Calculated properties

crystal	symmetry	case	functional	nearest-neighbour K–S distance, charge state -1 [Å]	distance of the K atom from the lattice site, charge -1 [Å]
Ge4SeS3	P-1	K_Ge defect, ordered compound, not a random alloy, Wyckoff site 2i, 3 × S at d_avg = 2.44 Å	r2SCAN+rVV10	2.98	0.49